SOGGA11 gives a neutral selenium antisite on the silver site in Y4AgSeS2 (space group P2/m) (32-atom simulation cell) a DOS near E_F (about ±0.4 eV) of 0.495 states/eV per atom.
HSE12s gives a hafnium dopant on a zirconium site (7-fold site) in Zr3CoSi3 (space group C2/m) (1 out of 18) a DOS near E_F (about ±0.4 eV) of 0.375 states/eV per atom.